PET-MAD-S 1.6 (machine-learned potential) gives Ga₂Al₂SbAs₃ (R3m) a bulk modulus of 61 GPa. r²SCAN gives TiNbAlC (P3̄m1) a computed band gap of 0.00 eV.